Computed values

formula & symmetry & system & functional & result \\
\hline
trigonal CsCaSbCl6 & P312, #149 & under biaxial strain of -0.5% in the (0001) plane & DFT-PBEsol & strong-absorption onset (α = 10 μm⁻¹) 3.568 eV; R at 589 nm 11.10 %; refractive index at 589 nm 1.999; k at 589 nm 0.000; refractive index at 193 nm 0.881; k at 193 nm 0.289 \\
monoclinic Ba2SnO2S2 & P21/m, #11 & - & DFT-r2SCAN & median energy of optical excitations 7.064 eV \\